{"formula": "OCH₃-terminated α-cristobalite SiO₂(101) at 4.9 OCH₃ nm⁻²", "case": "etch step (*O)3Si(OCH3) + HF(g) + NH3(g) → (*O)3SiF + CH3OH(g) + NH3(g) (HF replacing OCH3, with NH3 as the proton's relay), 1.63 nm² supercell", "xc": "HSE06-D3(BJ)//r2SCAN+rVV10 with a ωB97M-V cluster correction", "remark": "r2SCAN+rVV10 missed its lab check on barriers; the saddle covers only part of the step", "reaction barrier measured from the adsorbed initial state [eV]": 0.52, "energy of the transition state with respect to the infinitely separated reactants [eV]": -0.46, "reverse activation barrier with respect to the adsorbed final state [eV]": 0.51, "effective activation energy E_a,eff (largest rise from any state to any subsequent state, desorption included) [eV]": 0.75}